amorphous form of InGaZnO₄, O atom (of a hydroxyl; neighbours Ga at 1.91 Å (which has 5 O), In at 2.27 Å (6 O), In at 2.57 Å (6 O); H at 0.982 Å; 0.98 Å from the defect) at interstitial H (charge +1; as a hydroxyl; nearest metals Ga at 2.4 Å, In at 2.5 Å, In at 2.7 Å, In at 2.9 Å and In at 3.0 Å) / DFT (r2SCAN) (remark: such values missed their lab check; a learned potential made the glass; the sign means little, as η is near 1) / quadrupole coupling C_Q of ¹⁷O -4.95 MHz / field-gradient asymmetry η 0.94